| compound | space group | functional | softest optical mode frequency at q = 0 (negative if unstable) [cm⁻¹] |
|---|---|---|---|
| TaW4Ru4 | I4/mmm | SevenNet-0 (machine-learned potential) | 56.11 |
| TaW$_{6}$Ru | P4/mmm, #123 | PBEsol | 101.1 |